First-principles data

a bilayer of α-In2Se3 (fourfold side down) on α-In2Se3 (fourfold side up) in AcBbA AbBcA stacking, at -1% biaxial strain, sites lettered from the bottom, anions in capitals by DFT (LDA) (remark: not checked against measurements; a layer's own planes slip at some shifts, so it may keep its form only by symmetry) -> ΔE relative to AcBbA BcCaB stacking 79.78 meV per unit cell, d$_{int}$ (distance between the layers' facing atomic planes) 3.737 Å